Calculations on ZnCdAlGa<sub>3</sub>O<sub>8</sub> (space group P-1) with MACE-MPA-0 (machine-learned potential) yield a ΔH<sub>f</sub> of -1.96 eV/atom.